Calculated properties

crystal & space group & theory & result \\
\hline
RhMoV & #129 & DFT (r2SCAN) & average imaginary part of the interband relative permittivity (800–2500 nm) 58 \\
C₁₄H₂₆N₄O₁₀ & #2 & r2SCAN+rVV10 shifted to the HSE06 gap & long-wavelength refractive index 1.67; high-frequency dielectric constant 2.78; optical constant n at 589 nm 1.70; long-wavelength birefringence 0.167; birefringence (λ = 589 nm) 0.190; Abbe number 30 \\
Nb₆GeSb & #200 & DFT (r2SCAN) & Vzz(Nb) 5.20 ×10²¹ V/m²; asymmetry parameter of the electric field gradient at Nb 0.28; Nb quadrupolar coupling constant CQ (absolute value) 40.2 MHz; highest Nb NQR frequency 6.66 MHz; Vzz(Ge) 0.00 ×10²¹ V/m²; Vzz(Sb) 0.00 ×10²¹ V/m² \\
SrIrO4 & Cmc21 & DFT (r2SCAN) & paramagnetic Curie–Weiss temperature -368 K \\
Sc2Mg2Zn & I4/mmm & DFT (r2SCAN) & bandwidth of hyperbolic dispersion 0.00 eV; average imaginary part of the interband relative permittivity (800–2500 nm) 44 \\
Cu₃BiS₄ & #31 & DFT (r2SCAN) & N(EF) 0.78 per eV per atom \\
LiInPaCl6 & P-31c & r2SCAN+rVV10 & electron effective mass m* 35.00 m_0 \\
Pt₅Ni₇ & #12 & DFT (r2SCAN) & formation energy from the elements -0.1 eV per atom \\